| Compound | Symmetry | Functional | Volume [Å³/atom] |
|---|---|---|---|
| In3PAsSb | P3m1 | r2SCAN | 29.7 |
| La2Zn3InAl4 | Amm2 | PBEsol | 20.3 |